Q: What does r2SCAN+rVV10 give for manganese antimony telluride in C2/m?
A: The average Bader volume of Mn is 14.1 Å^3, the average Bader volume of Sb is 26.7 Å^3 and the average Bader volume of Te is 37.7 Å^3.

Q: What does r²SCAN give for HfMoN$_2$ in Pnma?
A: The average Bader volume of Hf is 10.4 Å^3, the average Bader volume of Mo is 12.2 Å^3 and the average Bader volume of N is 10.4 Å^3.

Q: What does r2SCAN+rVV10 give for LiBaLaS$_3$ in Pnma?
A: The average Bader volume of Li is 3.3 Å^3, the average Bader volume of Ba is 26.1 Å^3, the average Bader volume of La is 21.2 Å^3 and the average Bader volume of S is 31.1 Å^3.

Task: estimate the r2SCAN+U result for Sr$_3$BiMnO$_6$ in P2$_1$/c.
Answer: average Bader volume of Sr 16.6 Å^3, average Bader volume of Bi 22.3 Å^3, average Bader volume of Mn 7.8 Å^3 and average Bader volume of O 14.7 Å^3